First-principles data

When Hg2SnSiAs4 in Fmm2 is calculated with PET-MAD-S 1.6 (machine-learned potential), the volume is 26.3 Å³ per atom.
We ran DFT-PBEsol on Ba3Pd4Zn4 in I-43m and found that its volume is 22.6 Å³ per atom.
When Mg<sub>8</sub>PSe<sub>7</sub> in No. 8 (far pair) is calculated with DFT-PBEsol, the net magnetic moment of the simulation cell (spin only) is 2 Bohr magnetons, the maximum atom-resolved spin moment is 0.442 Bohr magnetons and the pair interaction energy (negative = attractive) is -0.037 eV.
When CdNa<sub>2</sub>GeO<sub>4</sub> in No. 82 is calculated with hybrid DFT (HSE06) (remark: doubtful: it includes the strain energy of another functional's geometry), the formation enthalpy is -1.64 eV atom⁻¹.
We ran hybrid DFT (HSE06) on V<sub>Ti</sub> (q = 0) in Ti-Pd-Sn compound Ti<sub>6</sub>PdSn in No. 200 (32-atom cell, from the pure elements) (remark: doubtful: it includes the strain energy of another functional's geometry) and found that its E<sub>form</sub> is 2.69 eV.
We ran PET-OMAD-S (machine-learned potential) on the cadmium mercury zinc telluride CdHgZn<sub>2</sub>Te<sub>4</sub> in No. 115 and found that its isotropic shear modulus μ (Hill approximation) is 17.19 GPa, its E<sub>Hill</sub> is 45.57 GPa, its C<sub>11</sub> is 70.67 GPa, its C<sub>12</sub> is 22.15 GPa, its C<sub>13</sub> is 37.27 GPa and its C<sub>33</sub> is 58.13 GPa.
We ran hybrid DFT (HSE06) on Si<sub>Ga</sub> (site 2 of 2) in indium gallium phosphide InGaP<sub>2</sub> in No. 1 (1 in 8) and found that its calculated largest energy gap near the Fermi level is 1.688 eV and its calculated ε(lowest unoccupied) − ε(highest occupied) is 0.000 eV. Measurements on undoped Ga0.5In0.5P (alloy, F-43m) find a band gap of 1.98 eV.
We ran DFT (r2SCAN) on a neutral Mn vacancy in Sr3Mn2O7 in I4/mmm (48-atom cell) (remark: not the ground state) and found that its mean outward NN displacement Δr around the defect is 0.203 angstrom and its maximum atomic displacement in the host lattice is 0.290 angstrom.
We ran DFT (r2SCAN) on In4HgSe3 in Pmn21 and found that its unit-cell edge length a is 9.186 angstrom, its unit cell dimension b is 8.120 angstrom, its c lattice constant is 7.070 angstrom, its crystal density is 5.648 g/cm³, its mean nearest-neighbour (NN) spacing is 2.721 angstrom and its smallest interatomic separation is 2.694 angstrom.
When the (0001) surface of LaLuO<sub>3</sub> (lanthanum lutetium oxide) in No. 148 (10.2 Å film) is calculated with DFT (r2SCAN), the calculated direct band gap is 2.410 eV. When bulk LaLuO3 (perovskite, Pnma) is measured, the optical gap is 5.6 eV.
We ran r2SCAN+D3(BJ)-ATM on Y<sub>Hf</sub> in scheelite-type hafnium germanate (1 in 4) and found that its net magnetic moment of the simulation cell (spin only) is 1 Bohr magnetons and its maximum atom-resolved spin moment is 0.121 Bohr magnetons.
We ran DFT (r2SCAN) on the gold mercury sulfide AuHgS in No. 12 and found that its volume is 25.0 Å³ per atom.
When the (11-20) surface of Au2SnSb in R3m (4.1 Å film) is calculated with hybrid DFT (HSE06), the calculated bandgap is 0.00 eV.
When GaInSTe in No. 187 is calculated with vdW-DF2, the calculated ε(lowest unoccupied) − ε(highest occupied) is 0.000 eV.
We ran DFT-PBEsol on Ne<sub>i</sub> (q = 0) in Ba-Ni-Zn compound BaNi<sub>3</sub>Zn<sub>2</sub> in No. 191 (36-atom cell) and found that its DOS near E<sub>F</sub> (about ±0.4 eV) is 0.487 states/eV per atom.
We ran r2SCAN+D4 on As<sub>O</sub> in barium copper oxide BaCu<sub>2</sub>O<sub>2</sub> in No. 141 (1 in 12) and found that its net magnetic moment of the simulation cell (spin only) is 1 Bohr magnetons and its maximum atom-resolved spin moment is 0.184 Bohr magnetons.
We ran DFT (r2SCAN) on Bi substituting for Nb in Ca5NbN4F2 in Amm2 (1 in 4) and found that its unit-cell edge length a is 6.977 angstrom, its unit cell dimension b is 9.736 angstrom, its c lattice constant is 5.816 angstrom, its ⟨d<sub>NN</sub>⟩ (dopant site, 4-fold coordination) is 2.357 angstrom and its relative change in volume per atom is 1.682 %.
We ran DFT-PBEsol on the (100) surface of GdAu2Si2 in I4/mmm (8.5 Å film) and found that its DOS near E<sub>F</sub> (about ±0.2 eV) is 0.701 states/eV per atom, its spin polarization near the Fermi level is -17.53 % and its maximum atom-resolved spin moment is 6.986 Bohr magnetons.
When the (010) surface of mercury gallium selenide HgGa<sub>2</sub>Se<sub>2</sub> in No. 12 (5.6 Å film) is calculated with hybrid DFT (HSE06), the electron affinity is 4.09 eV.
When Sn<sub>Al</sub> in Mg-Sc-Ru-Al compound MgSc<sub>2</sub>Ru<sub>4</sub>Al in No. 123 (1 in 4) is calculated with HSE03, the DOS near E<sub>F</sub> (about ±0.4 eV) is 0.756 states/eV per atom.
We ran DFT (r2SCAN) on a neutral Ga vacancy in ScGa2AlN4 in P-4m2 (32-atom cell, from the pure elements) (remark: doubtful: the cell, or its vacuum, may be too small for this result) and found that its E<sub>form</sub> is 6.78 eV.
We ran hybrid DFT (HSE06) on the Sr-Ag-In-Ga compound SrAg<sub>2</sub>InGa in No. 44 and found that its DOS near E<sub>F</sub> (about ±0.4 eV) is 0.377 states/eV per atom.
When the (010) surface of FeNi5 in Cmmm (20.8 Å film) is calculated with hybrid DFT (HSE06), the calculated bandgap is 0.00 eV.
When the (110) surface of Fe-Pt-Ni compound Fe<sub>4</sub>PtNi in No. 47 (8.3 Å film) is calculated with DFT (r2SCAN), the DOS near E<sub>F</sub> (about ±0.2 eV) is 0.778 states/eV per atom, the spin polarization near the Fermi level is -63.20 % and the maximum atom-resolved spin moment is 3.248 Bohr magnetons.